Calculated properties

compound  system  method  remark  result
α-cristobalite SiO$_2$(101) at a surface fluorine coverage of 4.9 nm⁻²  N atom (bonded to 2 C and Si, and to Si of the surface) of intact adsorbed SiMe2(NMe2)2, surface concentration Γ = 0.61 nm⁻²  PBEsol ΔSCF on r²SCAN+rVV10 geometries  not checked against measurements  change in N 1s binding energy from that of N bonded to one Si and 2 C in bis(dimethylamino)dimethylsilane vapour 1.93 eV
pristine monoclinic HfO$_2$($\bar{1}$11)  one impact of a neutral 50 eV Ar atom, incidence angle 75° to the normal, impact parameters 1.67 Å (Hf, 0.9 Å below the top) and 1.94 Å (O, 0.4 Å below the top), 0 K, depth zero at the highest host atom, positive inward, negative outward  r²SCAN molecular dynamics  one trajectory, not a mean  slab KE at t = 0.8 fs 0.00 eV; slab KE at t = 5 fs 0.00 eV; slab KE at t = 9.2 fs 0.00 eV; slab KE at t = 13.4 fs 0.00 eV; slab KE at t = 17.6 fs 0.00 eV; slab KE at t = 21.7 fs 0.00 eV